DFT results

Sr₂PdAu₃Al₄ (P4̄m2) / PBEsol + SOC / superconducting energy gap 0.095 meV / λL 55 nm / coherence length ξ 800 nm / Sommerfeld constant γ including the electron-phonon factor (1 + λ) 18 mJ/(K² mol of formula units) / density of states at the Fermi level for both spins 0.51 per eV per atom / Drude plasma frequency 4.4 eV
LaNi4Si (Cmmm) / r2SCAN meta-GGA / superconducting energy gap 0.017 meV / λL 59 nm / coherence length ξ 3200 nm / Sommerfeld constant γ including the electron-phonon factor (1 + λ) 13 mJ/(K² mol of formula units) / density of states at the Fermi level for both spins 0.67 per eV per atom / Drude plasma frequency 3.9 eV
spinel CuRh₂S₄ / r2SCAN meta-GGA / superconducting energy gap 0.47 meV / superconducting gap spread 28 % / λL 130 nm / coherence length ξ 48 nm / Sommerfeld constant γ including the electron-phonon factor (1 + λ) 20 mJ/(K² mol of formula units) / density of states at the Fermi level for both spins 0.73 per eV per atom
ZrNi₄P₂ (P4₂/mnm) / r2SCAN meta-GGA / superconducting energy gap 0.086 meV / λL 70 nm / coherence length ξ 420 nm / Sommerfeld constant γ including the electron-phonon factor (1 + λ) 21 mJ/(K² mol of formula units) / density of states at the Fermi level for both spins 0.88 per eV per atom / Drude plasma frequency 3.4 eV